Computed values

r2SCAN meta-GGA predicts that an In atom (neighbours O at 2.09, 2.13, 2.15, 2.18 and 2.19 Å; nearest metal In at 3.24 Å; 2.34 Å from the defect) at an O vacancy (charge +1; the missing O was bonded to 3 In; nearest metals In at 2.1 Å, In at 2.2 Å, In at 2.3 Å, Ga at 3.0 Å and Ga at 3.4 Å) in amorphous In-Ga-Zn-O (In:Ga:Zn = 3:2:1) (remark: a learned potential made the glass; it may ionize in a larger cell; this form is never the stable one in HSE06) has a s-orbital spin population in the atom's PAW sphere of 0.006 electrons, a p component of the local spin magnetization in the PAW sphere of 0.005 electrons and a d spin density integrated over the atom's PAW sphere of 0.003 electrons.
r2SCAN+rVV10 gives a free-standing (-101) film of 8 cation layers cut from monoclinic (P21/c) HfO2 (with 4 H2O taken up on each face per 35 Å² cell) (remark: this method missed its lab check) a surface energy γ (mean of both faces, relative to the crystal and free H2O at 0 K) of -0.60 J/m² and a binding energy per adsorbed H₂O relative to the pristine film (negative for favorable binding) of -1.325 eV.